Computed values

| compound | space group | case | theory | total spin magnetic moment of the cell [Bohr magnetons] | largest local spin magnetic moment μ_spin [Bohr magnetons] |
|---|---|---|---|---|---|
| Zn2Ti3O8 | R-3m | neutral Zn-on-Ti antisite, 26-atom cell | DFT (r2SCAN) | 2 | 0.320 |